Simulation summary

At the RPBE//rev-vdW-DF2 level, the reaction Mo(cyclo[C(CH2CH2)CHCHCHCH])(EtCp)* → Mo(EtCp)* + cyclo[C(CH2CH2)CHCHCHCH]* on Mo(110) (remark: this method puts whole depositions too far uphill) shows a reaction energy for separately adsorbed reactants and products of -0.07 eV.
At the rev-vdW-DF2 level, the reaction Ru(PhEt)(chd)* + O* → Ru(PhEt)* + cyclo[CH(O)CH2CH2CHCHCH]* on Ru(0001) (PhEt: ethylbenzene, chd: 1,3-cyclohexadiene) (remark: this method puts whole depositions too far uphill) shows a reaction energy for separately adsorbed reactants and products of -1.38 eV.